Simulation summary

Cs2BaSiO4 in P21/m
functional: r²SCAN
volume: 20.3 Å3/atom

SrGa2Ge2O8 in P21/c
functional: r²SCAN
average electron effective mass: 0.42 m_e

CaNiGa3Ge in I4mm
functional: r²SCAN
ΔE_f: -0.42 eV/atom

Hg2Nb2O6Se in Fd-3m
functional: r²SCAN
volume: 14.5 Å3/atom